DFT results

Pd-Pb compound Pd8Pb (No. 139) by DFT-r2SCAN → rigidity modulus 37 GPa, modulus of elasticity 104 GPa
Ag2Zn2SiO5 (No. 72) by DFT-r2SCAN → net spin moment 0.00 μ_B/atom
HfAl3Si (Cm) by DFT-r2SCAN → formation energy per atom -0.23 eV atom⁻¹
Fe3GaO4F4 (No. 1) by r2SCAN+U → net spin moment 0.00 μ_B/atom
NaLiHgGe (P21/m), (010) surface by r2SCAN+rVV10 → E_surf 0.53 J/m^2
chromium molybdenum nitride (Cr2Mo2N3) (No. 194) by DFT-r2SCAN → formation energy per atom -0.60 eV atom⁻¹
pyrite-type CoSe2 by DFT-r2SCAN → highest magnetic moment on any atom 1.11 μ_B, magnetization 0.23 T, spin polarization ratio at the Fermi energy (absolute value) 99 %, E(lowest non-FM order) − E(FM) 93 meV per magnetic atom
scandium selenide (Sc2Se3) (No. 12) by r2SCAN+rVV10 → V/N 23.8 Å^3/atom